Computed values

compound & space group & method & optical permittivity ε_opt & wavenumber of the lowest optical phonon at the Γ point [cm^-1] & highest optical phonon frequency for q → 0 including the nonanalytic term [cm^-1] \\
\hline
InAsS4 & No. 82 & HSEsol & 5.11 & 75 & 451 \\